the reaction Cu(Me-amd)* → Cu* + Me-amd* on Al/Cu-terminated θ-CuAl2(101) (Me-amd: N,N'-dimethylacetamidinate) was studied in rev-vdW-DF2, where its Cu-N distance in the transition state (breaking bond) equals 2.51 Å, its magnitude of the transition state's imaginary frequency (rigid slab) equals 63 cm-1, its net Bader charge on the adsorbate in the transition state equals -1.95 e and its zero-point correction to the forward barrier equals -0.01 eV.